DFT results

* Li₃Al₂GaS₆ (lithium aluminum gallium sulfide) in C2: HSE06 (remark: doubtful: it includes the strain energy of another functional's geometry) ΔE_mix vs. P-4m2 LiAlS₂ and P-4m2 LiGaS₂ 0.939 meV/atom